| Compound | Case | Method | Remark | Result |
|---|---|---|---|---|
| Zn at the (10-13)[1-210] symmetric tilt grain boundary in hcp Ru | substituting for Ru, 1.5 solute atoms per nm² | LAK + Landauer transport | the same calculation in r2SCAN missed its lab check on pure metals' clean boundaries; may not be converged | increase in resistance-area product over the clean boundary 0.079 fΩ m²; RA product 0.398 fΩ m²; R̄ 41.4 %; G/A (Landauer) 1.040 ×10¹⁵ S/m² |
| C at the Σ9 (221)[1-10] symmetric tilt grain boundary in fcc Cu | interstitial, 2.61 solute atoms per nm² | PBEsol + Landauer transport | the same calculation in r2SCAN missed its lab check on pure metals' clean boundaries | increase in resistance-area product over the clean boundary 0.149 fΩ m²; RA product 0.395 fΩ m²; R̄ 31.0 %; G/A (Landauer) 0.7867 ×10¹⁵ S/m² |
| S-decorated Σ3 (112)[1-10] coherent twin boundary of bcc Mo | substituting for Mo, 2.74 solute atoms per nm² | LAK + Landauer transport | the same calculation in r2SCAN missed its lab check on pure metals' clean boundaries; may not be converged | increase in resistance-area product over the clean boundary 0.282 fΩ m²; RA product 0.959 fΩ m²; R̄ 52.5 %; G/A (Landauer) 0.5477 ×10¹⁵ S/m² |
| carbon incorporated interstitially at the asymmetric Σ75 (3 -4 0)/(2 -11 10) interface between CsCl-type RuAl grains misoriented by 52.2° | site ranked 16 of 125 from the most stable by a learned potential, 0.75 solute atoms per nm² | PBEsol + Landauer transport | the same calculation in r2SCAN missed its lab check on pure metals' clean boundaries; may not be converged | increase in resistance-area product over the clean boundary 0.158 fΩ m²; RA product 1.44 fΩ m²; R̄ (incident from (3 -4 0) grain) 66.2 %; R̄ (incident from (2 -11 10) grain) 66.3 %; G/A (Landauer) 0.4607 ×10¹⁵ S/m² |
| Cu_Al substitution at the Σ3 (112)[1-10] STGB in CsCl-type NiAl | 2.49 solute atoms per nm² | r²SCAN + Landauer transport | this method missed its lab check on pure metals' clean boundaries; may not be converged | increase in resistance-area product over the clean boundary 0.045 fΩ m²; RA product 0.336 fΩ m²; R̄ 26.0 %; G/A (Landauer) 0.7745 ×10¹⁵ S/m² |
| Cu-doped Σ5 (210)[001] symmetric tilt grain boundary in fcc Al | interstitial, 1.12 solute atoms per nm² | r²SCAN + Landauer transport | this method missed its lab check on pure metals' clean boundaries; may not be converged | increase in resistance-area product over the clean boundary -0.005 fΩ m²; RA product 0.432 fΩ m²; R̄ 37.9 %; G/A (Landauer) 0.8773 ×10¹⁵ S/m² |
| interstitial H at the (112)[1-10] symmetric tilt grain boundary in θ-CuAl2 | 1.21 solute atoms per nm² | PBEsol + Landauer transport | the same calculation in r2SCAN missed its lab check on pure metals' clean boundaries; may include another fault beside the boundary; a lower structure may exist; may not be converged | increase in resistance-area product over the clean boundary 0.051 fΩ m²; RA product 0.567 fΩ m²; R̄ 36.8 %; G/A (Landauer) 0.6491 ×10¹⁵ S/m² |
| N at the Σ11 (113)[1-10] STGB in fcc Rh | interstitial, 1.19 solute atoms per nm² | LAK + Landauer transport | the same calculation in r2SCAN missed its lab check on pure metals' clean boundaries; may not be converged | increase in resistance-area product over the clean boundary 0.045 fΩ m²; RA product 0.231 fΩ m²; R̄ 35.4 %; G/A (Landauer) 1.535 ×10¹⁵ S/m² |
| S at the (221)[1-10] Σ9 STGB of fcc Ir | substituting for Ir, 2.25 solute atoms per nm² | r²SCAN + Landauer transport | this method missed its lab check on pure metals' clean boundaries; may not be converged | increase in resistance-area product over the clean boundary 0.066 fΩ m²; RA product 0.701 fΩ m²; R̄ 57.9 %; G/A (Landauer) 0.8259 ×10¹⁵ S/m² |
| Sc substituting for Al at the Σ5 (310)[001] symmetric tilt grain boundary in L12 Al3Sc | 0.95 solute atoms per nm² | PBEsol + Landauer transport | the same calculation in r2SCAN missed its lab check on pure metals' clean boundaries; may not be converged | increase in resistance-area product over the clean boundary 0.12 fΩ m²; RA product 1.88 fΩ m²; R̄ 52.2 %; G/A (Landauer) 0.2776 ×10¹⁵ S/m² |
| C in place of Si at the (113) twin boundary in C54-phase TiSi₂ | 1.4 solute atoms per nm², with a the shortest axis and c the longest | LAK + Landauer transport | the same calculation in r2SCAN missed its lab check on pure metals' clean boundaries; may not be converged | increase in resistance-area product over the clean boundary -0.040 fΩ m²; RA product 1.62 fΩ m²; R̄ 49.5 %; G/A (Landauer) 0.3053 ×10¹⁵ S/m² |
| (110)-twinned MnP-type NiSi with Si replaced by Zn at the twin boundary | 1.47 solute atoms per nm² | PBEsol + Landauer transport | the same calculation in r2SCAN missed its lab check on pure metals' clean boundaries; may not be converged | increase in resistance-area product over the clean boundary 0.030 fΩ m²; RA product 1.18 fΩ m²; R̄ 42.2 %; G/A (Landauer) 0.3568 ×10¹⁵ S/m² |
| Si substituting for Co at the asymmetric 61.9° grain boundary (1 -5 5)/(-7 -1 1) (Σ17) in fluorite CoSi2 | lowest arrangement found, 3.96 antisite atoms per nm² | LAK + Landauer transport | the same calculation in r2SCAN missed its lab check on pure metals' clean boundaries; includes any change in the boundary's own structure; may not be converged | increase in resistance-area product over the clean boundary -0.75 fΩ m² |